Simulation summary

## ScSnSbS4, freestanding sheet
GGA-PBEsol results
remark: doubtful
ionization potential: 5.2 eV

## CdTeMoO6, sheet, -1.5% uniaxial strain in its plane, at right angles to a shortest lattice vector
r²SCAN results
ionization potential: 8.3 eV

## BiSbIBr5, freestanding sheet, isotropic in-plane strain of +0.75%
GGA-PBE results
remark: doubtful
ionization potential: 6.8 eV

## ScCl3, freestanding sheet, fixed FeCl3 cell
HSE03 results
ionization potential: 8.8 eV

## SnSe2, sheet, +1% biaxial strain in its plane
GGA-PBE results
ionization potential: 6.1 eV

## BP, sheet
GGA-PBE results
ionization potential: 5.1 eV

## GeSb2S4, freestanding sheet
LDA results
remark: doubtful
ionization potential: 5.2 eV

## ScSbTe3, freestanding sheet
HSE results
ionization potential: 5.4 eV

## W2MoS6, freestanding sheet, isotropic in-plane strain of +1%
GGA-PBE results
ionization potential: 5.7 eV

## MoTe2, freestanding sheet, isotropic in-plane strain of +2.4%
GGA-PBE results
ionization potential: 5.0 eV

## HfZrSe6, freestanding sheet, isotropic in-plane strain of +2%
r²SCAN results
remark: doubtful
ionization potential: 5.7 eV

## GeSSe, sheet, +2% biaxial strain in its plane
HSE results
remark: doubtful
ionization potential: 6.8 eV

## GeS, sheet, -0.8% uniaxial strain in its plane, at right angles to a shortest lattice vector
GGA-PBE results
ionization potential: 4.5 eV

## CaSn3O4, freestanding sheet, fixed PbSn3O4 cell
vdW-DF-cx results
remark: doubtful
ionization potential: 5.0 eV

## WMoS4, freestanding sheet
rev-vdW-DF2 results
ionization potential: 6.0 eV

## HfSnSeS3, freestanding sheet, uniaxially strained by +2% along a shortest lattice vector, transverse dimensions unchanged
GGA-PBEsol results
ionization potential: 6.3 eV

## BiSb3Te6, sheet, +3% biaxial strain in its plane
GGA-PBE results
ionization potential: 5.3 eV

## As2Te3, sheet
GGA-PBE results
ionization potential: 4.8 eV

## WMoTe4, freestanding sheet
PBE+rVV10L results
ionization potential: 4.8 eV

## Hf4SnSe10, sheet
LDA results
ionization potential: 5.7 eV

## Sb2Te3, freestanding sheet, isotropic in-plane strain of -0.5%
r²SCAN results
ionization potential: 4.9 eV

## ZrSnS4, freestanding sheet
r²SCAN results
ionization potential: 6.9 eV

## SnI2, freestanding sheet
rSCAN results
ionization potential: 6.2 eV

## ZnH2O2, sheet
HSE results
ionization potential: 5.0 eV

## WTe2, sheet, -0.5% biaxial strain in its plane
optB86b-vdW results
ionization potential: 4.8 eV

## AlOCl, freestanding sheet, fixed VOCl cell
HSE results
ionization potential: 9.2 eV

## AuInSe2, freestanding sheet
GGA-PBE results
ionization potential: 4.5 eV

## Bi4S3Te3, freestanding sheet, uniaxial strain of +2% in the sheet plane, transverse to the shortest primitive vector
GGA-PBEsol results
remark: doubtful
ionization potential: 5.4 eV

## MoSe2, sheet
rSCAN results
ionization potential: 5.6 eV

## BiAsSe2Te, freestanding sheet, fixed BiSbSe2Te cell
GGA-PBE results
ionization potential: 5.8 eV

## BiSbBr6, freestanding sheet
PBE+D3(BJ) results
ionization potential: 6.8 eV

## ZrSSe, freestanding sheet, fixed PtSSe cell
rSCAN results
ionization potential: 6.0 eV